Computed values

According to DFT-PBE, Ag2FBr [P4/nmm] (remark: doubtful: the cell is unstable against strain in DFT) has an elastic stiffness constant C11 of 36.37 GPa, an elastic stiffness constant C12 of 25.67 GPa, an elastic stiffness constant C13 of 22.02 GPa, an elastic stiffness constant C33 of 13.73 GPa and an elastic stiffness constant C44 of -5.52 GPa. At the WC level, TaTiAl2 [I4/mmm] shows an E_f of -0.33 eV/atom.